Formula  Space group  Theory  Result
Pd₈Al₂Sb  C2/m  r2SCAN meta-GGA  imaginary part of the interband dielectric function at 0.5 eV 82; imaginary part of the interband dielectric function at 0.75 eV 41; imaginary part of the interband dielectric function at 1 eV 25; imaginary part of the interband dielectric function at 1.25 eV 23; imaginary part of the interband dielectric function at 1.5 eV 19; imaginary part of the interband dielectric function at 2 eV 15
SrPd₃O₆  Cmmm  r2SCAN meta-GGA  imaginary part of the interband dielectric function at 3 eV 12; imaginary part of the interband dielectric function at 5 eV 5.8
CeCrOS₂  C2/m  r2SCAN meta-GGA  imaginary part of the interband dielectric function at 3 eV 5.1; imaginary part of the interband dielectric function at 5 eV 6.9
Ti₃Ir₂Ga₃  P-62m  r2SCAN meta-GGA  imaginary part of the interband dielectric function at 0.5 eV 64; imaginary part of the interband dielectric function at 0.75 eV 65; imaginary part of the interband dielectric function at 1 eV 61; imaginary part of the interband dielectric function at 1.25 eV 43; imaginary part of the interband dielectric function at 1.5 eV 33; imaginary part of the interband dielectric function at 2 eV 30
MgAu₁₂Al₆  R-3  r2SCAN meta-GGA  imaginary part of the interband dielectric function at 3 eV 9.9; imaginary part of the interband dielectric function at 5 eV 4.8
La2Pd6As  R-3m  r2SCAN meta-GGA  imaginary part of the interband dielectric function at 0.5 eV 61; imaginary part of the interband dielectric function at 0.75 eV 32; imaginary part of the interband dielectric function at 1 eV 16; imaginary part of the interband dielectric function at 1.25 eV 12; imaginary part of the interband dielectric function at 1.5 eV 14; imaginary part of the interband dielectric function at 2 eV 16
La₂Au₄ZnSi₃  P-4m2  r2SCAN meta-GGA  imaginary part of the interband dielectric function at 0.5 eV 84; imaginary part of the interband dielectric function at 0.75 eV 30; imaginary part of the interband dielectric function at 1 eV 20; imaginary part of the interband dielectric function at 1.25 eV 16; imaginary part of the interband dielectric function at 1.5 eV 13; imaginary part of the interband dielectric function at 2 eV 17
HfPd₅Ge  P4/mmm  r2SCAN meta-GGA  imaginary part of the interband dielectric function at 0.5 eV 8.4; imaginary part of the interband dielectric function at 0.75 eV 16; imaginary part of the interband dielectric function at 1 eV 17; imaginary part of the interband dielectric function at 1.25 eV 23; imaginary part of the interband dielectric function at 1.5 eV 30; imaginary part of the interband dielectric function at 2 eV 35
Fe2RhPt  P4/mmm  r2SCAN meta-GGA  imaginary part of the interband dielectric function at 3 eV 20; imaginary part of the interband dielectric function at 5 eV 6.3
La₅Ru₂Ag  I4/mcm  r2SCAN meta-GGA  imaginary part of the interband dielectric function at 0.5 eV 98; imaginary part of the interband dielectric function at 0.75 eV 62; imaginary part of the interband dielectric function at 1 eV 46; imaginary part of the interband dielectric function at 1.25 eV 35; imaginary part of the interband dielectric function at 1.5 eV 29; imaginary part of the interband dielectric function at 2 eV 22
Sr₂Ga₂Al₃  C2/m  r2SCAN meta-GGA  imaginary part of the interband dielectric function at 3 eV 14; imaginary part of the interband dielectric function at 5 eV 5.3
Sc3Cu2  P4/mbm  r2SCAN meta-GGA  imaginary part of the interband dielectric function at 0.5 eV 93; imaginary part of the interband dielectric function at 0.75 eV 61; imaginary part of the interband dielectric function at 1 eV 47; imaginary part of the interband dielectric function at 1.25 eV 30; imaginary part of the interband dielectric function at 1.5 eV 18; imaginary part of the interband dielectric function at 2 eV 9.7